First-principles data

Calculations on tetragonal RhPdAs (rhodium palladium arsenide) (space group P4/nmm, tetragonal) with HSE06 yield a calculated energy band gap of 0.00 eV. Calculations on AgTeO2(NO3) (space group Pbcn) with HSE06 yield a calculated energy band gap of 3.61 eV. With HSE06, we obtain for monoclinic Cs₅Ga₃Se₇ (cesium gallium selenide) (space group C2/m, monoclinic) a calculated energy band gap of 3.25 eV. With HSE06, we obtain for K4IBr2Cl (space group Imma) a calculated energy band gap of 5.19 eV. With GW (G0W0@r2SCAN), we obtain for trigonal RbGeIO₆ (space group P312, trigonal) a calculated energy band gap of 5.66 eV. Calculations on monoclinic BiAg₂SbTe₄ (space group P2/m, monoclinic) with HSE06 yield a calculated energy band gap of 0.00 eV. With HSE06, we obtain for CeB2O4Cl (space group P-1) a calculated energy band gap of 4.60 eV. Calculations on triclinic C₄H₇ONICl (space group P1̄, triclinic) with HSE06 yield a calculated energy band gap of 3.88 eV.